At the LDA level, the (100) surface plane of Nb6WPt intermetallic [I4/mmm, tetragonal] (11.4 Å thick film) (remark: doubtful: it includes the strain energy of another functional's geometry) shows a surface energy per unit area of 2.8 J m⁻².
According to r²SCAN+D3(BJ), a neutral S vacancy in Hf3SSe3Te2 [P3m1] (36-atom cell) has a mean outward relaxation of the nearest neighbours around the defect of 0.045 Å and a largest displacement of a host atom of 0.045 Å.
At the r²SCAN level, a neutral Mg vacancy (4-fold site) in magnesium palladium oxide Mg2PdO4 [Imma, orthorhombic] (supercell of 56 atoms) shows a mean outward relaxation of the nearest neighbours around the defect of 0.101 Å and a largest displacement of a host atom of 0.136 Å.
At the r²SCAN+D3(BJ)-ATM level, a neutral Zr vacancy (next to 3 C and 3 N) in Hf3Zr3C4N2 [P-3m1, trigonal] (supercell of 36 atoms) shows a density of electronic states g(E) within roughly 0.4 eV on either side of the Fermi level of 0.138 states/eV per atom.
At the HSE06 level, In3Bi2SbS6 [Cm, monoclinic] shows a calculated energy band gap of 1.3 eV.
According to rVV10, Cu at the Pd position in VPd2Ag intermetallic [P4/mmm, tetragonal] (sublattice concentration 1/16) (remark: doubtful: it includes the strain energy of another functional's geometry) has an energy of substitution of 0.5 eV.
At the r²SCAN+SOC level, the (10-10) surface plane of ScPd2Sn intermetallic [P63/mmc, hexagonal] (11.6 Å thick film) (remark: doubtful) shows a density of electronic states g(E) within roughly 0.2 eV on either side of the Fermi level of 0.492 states/eV per atom.
At the r²SCAN level, ZrSiGe [Pm, monoclinic] shows a calculated energy band gap of 0.0 eV.
According to HSE06, Ru at the Ti position in A15 Ti3Au (sublattice concentration 1/24) has a density of electronic states g(E) within roughly 0.4 eV on either side of the Fermi level of 0.578 states/eV per atom.
According to MS-PBEl, the (001) surface plane of aragonite calcium carbonate (7.9 Å thick film) (remark: doubtful: it includes the strain energy of another functional's geometry) has a surface energy per unit area of 0.6 J m⁻². In the lab, CaCO3 (R-3c) shows a surface energy of 0.23 J/m² (experimental).
According to r²SCAN+rVV10, a neutral Ti vacancy in Ti2TaMo6 intermetallic [C2/m, monoclinic] (27-atom supercell, referenced to the pure elements) has a defect formation energy of 3.4 eV.
At the MACE-MPA-0 (machine-learned potential) level, the potassium chromium osmium oxide KCrOsO6 [P312, trigonal] (remark: not the ground state) shows a modulus of rigidity (Hill average) of 18.70 GPa, a polycrystalline Young's modulus (Hill) of 49.46 GPa, a c11 of 132.4 GPa, a c12 of 72.13 GPa, a c13 of 18.76 GPa and a c33 of 38.39 GPa.
According to r²SCAN, Zn at the In position (16-fold site) in Cu7In6 intermetallic [R-3m, rhombohedral] (sublattice concentration 1/24) has a cell parameter a of 5.221 Å, a unit cell dimension c of 27.06 Å, an average distance from the dopant site to its 16 nearest neighbors of 2.972 Å and a change in average atomic volume of -0.735 %.
According to MVS, the potassium magnesium zirconium selenide K2MgZrSe4 [P2/m, monoclinic] has a hole effective mass (harmonic mean over directions) of 0.566 m0.
According to r²SCAN+D4, the (110) surface of ceria (CeO2) [Fm-3m] (9.5 Å film) has a surface energy per unit area of 1.4 J m⁻². As measured, CeO2 (Fm-3m) has a mean surface energy of 1.16 J/m² (surface enthalpy, anhydrous surface, averaged over facets, calorimetry on nanoparticles).
At the HSE06 level, S at the O position (4-fold site) in Co4B6O13 [I-43m, cubic] (sublattice concentration 1/26) (remark: not the ground state) shows a calculated max. energy gap near E_F of 4.473 eV, a calculated highest occupied to lowest unoccupied eigenvalue gap of 4.473 eV, a M_tot per cell of 24 Bohr magnetons and a largest atomic spin magnetic moment of 2.654 Bohr magnetons.